LiNi₃Cu₃Sn [Amm2]
functional: r2SCAN
energy of formation: 0.0 eV/atom